According to PBE, a two-dimensional (2D) nanosheet of BrNSn has a calculated minimum direct band gap of 1.429 eV.

At the PBE level, monoclinic PdPt3Si8Ti4 [Pm] shows a mean atomic volume of 15.8 Å^3/atom.

At the PBEsol level, orthorhombic GeHfO8Si2 [Pmmm] shows a CBM effective mass of 0.52 m₀.

At the PBEsol level, rhombohedral Co3Ru [R-3m] (-3% biaxial strain parallel to (0001)) shows an average DOS within approximately ±0.2 eV of the Fermi level of 1.303 states/eV per atom, a mean Fermi velocity ⟨v_F⟩ of 3.203 10⁵ m/s, a spin polarisation in the vicinity of the Fermi level of -32.07 %, a largest atomic spin magnetic moment of 1.574 μB, a strain energy of 41.01 meV atom⁻¹ and an average in-plane stress (tensile positive) of -20.87 GPa.